Simulation summary

magnesium aluminate spinel (space group Fd3̄m), substitutional arsenic impurity at the oxygen site
functional: HSE06
distance from the As atom to its nearest neighbour, Al (charge 0): 2.34 Å
displacement of the As atom from the lattice site (charge 0): 0.54 Å
distance from the As atom to its nearest neighbour, Al (charge -1): 2.28 Å
displacement of the As atom from the lattice site (charge -1): 0.46 Å

YAG (Y3Al5O12) (space group Ia-3d), interstitial As
functional: DD-RSH-CAM
remark: the guest may have taken a host atom's site; this charge state isn't settled
distance from the As atom to its nearest neighbour, Al (charge -3): 2.27 Å